First-principles data

PBEsol + spin-orbit coupling + Landauer transport predicts that S at the Σ5 (210)[001] symmetric tilt boundary in body-centred cubic W (sitting substitutionally on W positions, solute excess counted as 1.11 solute atoms per nm²) (remark: the same calculation in r2SCAN missed its lab check on pure metals' clean boundaries; may not be converged) has a specific resistance added to the clean boundary's of 0.020 fΩ m², a specific resistance of 1.61 fΩ m², a mean electron reflection probability of 56.0 % and a Landauer conductance per area of 0.3486 ×10¹⁵ S/m². PBEsol + spin-orbit coupling + Landauer transport predicts that P solute at the fcc Ir Σ7 (321)[-111] STGB (sitting substitutionally on Ir positions, solute excess counted as 1.21 solute atoms per nm²) (remark: the same calculation in r2SCAN missed its lab check on pure metals' clean boundaries; may not be converged) has a specific resistance added to the clean boundary's of 0.019 fΩ m², a specific resistance of 0.762 fΩ m², a mean electron reflection probability of 59.3 % and a Landauer conductance per area of 0.7784 ×10¹⁵ S/m².